First-principles data

CaMg8Pd4 [I4/mmm] | DFT (r2SCAN) | formation energy -0.48 eV per atom
Na3Ca2TaO6 [Fddd] | hybrid DFT (HSE06) | formation energy -2.59 eV per atom
Ca3MnO4 [C2/m] | r²SCAN+U | formation energy -2.94 eV per atom
orthorhombic Rh16W7O48S [Fmmm] | DFT (r2SCAN) | formation energy -1.43 eV per atom
monoclinic Ti3Ba3O8 [C2/m] | hybrid DFT (HSE06) | formation energy -3.07 eV per atom
tetragonal ScNiMg2PO3 [P4/nmm] | DFT (r2SCAN) | formation energy -2.07 eV per atom
cubic RhLiO2 [Fd-3m] | r²SCAN+rVV10 | formation energy -1.45 eV per atom
orthorhombic Al3Pt4La2 [Cmce] | DFT (r2SCAN) | formation energy -1.16 eV per atom